1. CaLu2O4 in Pnma: r2SCAN electronic permittivity by r2SCAN 3.99
2. lanthanum(III) fluoride (LaF$_3$) in P6$_3$/mmc, no. 194: r2SCAN electronic permittivity by r2SCAN 2.76
3. zinc blende beryllium telluride: r2SCAN electronic permittivity by r2SCAN 6.87 [expt.: electronic permittivity = 7 (zinc blende, 298 K, infrared reflection)]
4. Na2ZrSe3 in C2/m: r2SCAN electronic permittivity by r2SCAN 6.51
5. boron subarsenide (B$_6$As) in R$\bar{3}$m, no. 166: r2SCAN electronic permittivity by r2SCAN 7.41
6. PbAl$_4$O$_7$ in Pmn2$_1$, no. 31: r2SCAN electronic permittivity by r2SCAN 3.06
7. CsZnScS$_3$ in Cmcm, no. 63: r2SCAN electronic permittivity by r2SCAN 4.99
8. RbAg3Te2 in C2/m: r2SCAN electronic permittivity by r2SCAN 7.95